Calculated properties

With DFT-PBEsol, we obtain for the (001) facet of Ca₅Pd₂ [C2/c, No. 15] (3.8 Å film) a DOS within ~0.2 eV of EF of 0.532 states/eV per atom.